First-principles data

the reaction Hf(CH3)2Cp2* + H* → Hf(CH3)2(Cp)* + CpH* on Hf/N-terminated HfN(100) was studied in harmonic transition-state theory on optB88-vdW//rev-vdW-DF2 (remark: the same calculation in rev-vdW-DF2 missed its lab check on barriers; an adsorbed state has a lower form, perhaps behind a barrier; the saddle is only one stage's, and another may be higher; a lower minimum lies just before the saddle; DFT didn't follow the whole path), where its log10 of the forward rate constant in s⁻¹ (200 °C, per site at unit coverages) equals -3.1, its log10 of the forward rate constant in s⁻¹ (300 °C, per site at unit coverages) equals -0.7 and its log10 of the forward rate constant in s⁻¹ (400 °C, per site at unit coverages) equals 1.0.